First-principles data

When Ba3Sc2HfO8 [P4/mmm, No. 123] is calculated with r²SCAN, the net magnetization is 0.00 μB per atom.
When ordered Nd2YMgO5Br0.25Cl0.75 [P1, No. 1] is calculated with r²SCAN+rVV10 (remark: 4f moments left out), the net magnetization is 0.00 μB per atom.
We ran r²SCAN+rVV10 on cesium monosilicide [P-43n, No. 218] and found that its net magnetization is 0.00 μB per atom.
We ran r²SCAN on La2MgTeSe3 [Pnma] and found that its net magnetization is 0.00 μB per atom.
We ran r²SCAN on rock-salt praseodymium monoxide (remark: 4f moments left out) and found that its net magnetization is 0.00 μB per atom.
When SrCa16Cu31O63F [P1, No. 1] is calculated with r²SCAN+U, the net magnetization is 0.00 μB per atom.
When tetragonal indium sulfide is calculated with r²SCAN+rVV10, the net magnetization is 0.00 μB per atom.
When gallium(III) sulfide [P6_3cm, No. 185] is calculated with r²SCAN, the net magnetization is 0.00 μB per atom.
We ran r²SCAN+rVV10 on MgBe3Te4 [Pmc21] and found that its net magnetization is 0.00 μB per atom.
We ran r²SCAN on Li6ZnO4 [Cmcm] and found that its net magnetization is 0.00 μB per atom.
When CsIn4As3Se2 [P-4m2, No. 115] is calculated with r²SCAN+rVV10, the net magnetization is 0.00 μB per atom.
We ran r²SCAN on BeAl2SnN4 [Pmn21] and found that its net magnetization is 0.00 μB per atom.
When CsSc20S22 [Pmm2, No. 25] is calculated with r²SCAN+rVV10, the net magnetization is 0.00 μB per atom.
We ran GGA-PBEsol on BaLa5AlSnO2 [P4/mmm, No. 123] and found that its net magnetization is 0.00 μB per atom.
When ordered PbZr0.4Ti0.6O3 [Pmm2, No. 25] is calculated with HSE, the net magnetization is 0.00 μB per atom.
When rutile-type tantalum dioxide is calculated with r²SCAN, the net magnetization is 0.00 μB per atom.